tetragonal Sr₂NbSnO₆ [P4/mmm, no. 123] by SevenNet-l3i5 (machine-learned potential) → shear modulus (Hill average) 72.68 GPa, Young's modulus (Hill average) 187.3 GPa, elastic constant C11 298.3 GPa, elastic constant C12 68.79 GPa, elastic constant C13 83.34 GPa, elastic constant C33 263.0 GPa
rhombohedral GeSi₄C₅ [R3m, no. 160] by PET-MAD-S 1.6 (machine-learned potential) → shear modulus (Hill average) 170.3 GPa, Young's modulus (Hill average) 398.9 GPa, elastic constant C11 464.1 GPa, elastic constant C12 91.51 GPa, elastic constant C13 51.97 GPa, elastic constant C33 499.7 GPa